Computed values

Q: What does HSE06 give for the (V_Si + Zn_Si) complex in diamond cubic Si (#227) (charge -2, spin 1, about C3v symmetry, nucleus: Si with 4 Si at 2.36 to 2.37 Å, 3.99 Å from the atom with the most spin, mean of 3 alike)?
A: The spin density integrated over the atom's Voronoi cell is 0.024 electrons, the s contribution to the site's PAW-sphere spin magnetisation is 0.002 electrons, the p-orbital spin population in the atom's PAW sphere is 0.009 electrons and the N_d↑ − N_d↓ in the atom's PAW sphere is 0.001 electrons.